AgCu6 (Immm), (110) surface, 10.5 Å film / DFT (PBEsol) / average DOS within approximately ±0.2 eV of the Fermi level 0.329 states/eV per atom
YRh3B2 (P6/mmm), Cl substituting for B, 1 in 12 / r2SCAN+SOC / average DOS within approximately ±0.4 eV of the Fermi level 0.353 states/eV per atom
Hf₂ZrS₄Se₂ (P3m1, trigonal), I substituting for Se (I(Se)) (next to 3 Hf), 1 in 8 / vdW-DF-cx (remark: doubtful: it includes the strain energy of another functional's geometry) / energy of substitution 0.27 eV
Ge₅C (P3̄m1, trigonal), neutral interstitial Ge (Geᵢ), 36-atom cell / HSE06 hybrid DFT / computed occupied-unoccupied gap 0.000 eV